DFT results

## C2H3AgClN in P21/m, No. 11
HSE06+D3(BJ) results
remark: without LO-TO splitting
highest optical phonon frequency at Γ: 3148 cm^-1

## Zn4SeS2Te in Cm, +3.6% uniaxial strain along [100], other dimensions held
HSE06 results
remark: without LO-TO splitting
highest optical phonon frequency at Γ: 271 cm^-1